DFT results

Task: estimate the r2SCAN+rVV10 result for AgTeSe3 (C2/m, no. 12).
Answer: plasma frequency 2.71 eV, rms Fermi velocity 5.50 ×10⁵ m/s, resistivity times mean free path 45.7 ×10⁻¹⁶ Ω m², lowest plasma frequency 0.53 eV, highest plasma frequency 4.56 eV and resistivity times mean free path along best axis 17.7 ×10⁻¹⁶ Ω m²

Q: What does DFT (r2SCAN) give for MgAu6Zn8 (R-3, no. 148)?
A: The absorption of a small sphere in water (400 to 700 nm) is 18 μm²/μm³ and the absorption of a small sphere in water (700 to 1350 nm) is 4.1 μm²/μm³.

Task: estimate the DFT (r2SCAN) result for CsRb3Bi2O5 (Cm, no. 8).
Answer: calculated band gap 3.28 eV

Task: estimate the DFT (r2SCAN) result for LiMgPb2 (P4/mmm).
Answer: plasma frequency 8.66 eV, rms Fermi velocity 14.6 ×10⁵ m/s, resistivity times mean free path 9.83 ×10⁻¹⁶ Ω m², lowest plasma frequency 8.62 eV, highest plasma frequency 8.74 eV and resistivity times mean free path along best axis 9.83 ×10⁻¹⁶ Ω m²

Q: What does DFT (r2SCAN) give for LaCo2Al9 (P6/mmm, no. 191)?
A: The electrons per atom (filled shells, La 5d) is 2.0, the band centre from the Fermi level (filled shells, La 5d) is -2.69 eV, the electrons per atom (filled shells, La 4f) is 0.2, the band centre from the Fermi level (filled shells, La 4f) is -1.55 eV, the electrons per atom (filled shells, Co 3d) is 8.1 and the band centre from the Fermi level (filled shells, Co 3d) is -2.53 eV.

Q: What does DFT (r2SCAN) give for LiBe4P3 (R-3m, no. 166)?
A: The mean electron effective mass is 0.37 electron masses.

Task: estimate the DFT (r2SCAN) result for Hf2Cu4ZnAl (P-3m1, no. 164).
Answer: wavelength (dip in reflectance) 670 nm and reflectance (dip in reflectance) 45 %

Q: What does r2SCAN + SOC give for Sr2BrCl3 (Amm2, no. 38)?
A: The valence spin splitting is 0.00 meV and the conduction spin splitting is 0.00 meV.

Task: estimate the r2SCAN+rVV10 result for NiAu2(CN)8·8H2O (P-1, no. 2).
Answer: hole mass (along a) 48 m_e

Task: estimate the r2SCAN+rVV10 result for C19H17NS (P-1, no. 2).
Answer: mean Bader charge (C) -0.04 e, mean Bader charge (H) 0.10 e, mean Bader charge (N) -1.25 e and mean Bader charge (S) 0.42 e

Q: What does DFT (r2SCAN) give for Ba2Ag3InGa4 (P-4m2, no. 115)?
A: The mean Bader basin volume (Ba) is 26.9 Å³, the mean Bader basin volume (Ag) is 24.6 Å³, the mean Bader basin volume (In) is 25.3 Å³ and the mean Bader basin volume (Ga) is 21.7 Å³.

Task: estimate the DFT (r2SCAN) result for Lu3ScO6 (R-3).
Answer: elastic constant (C15) 9.6 GPa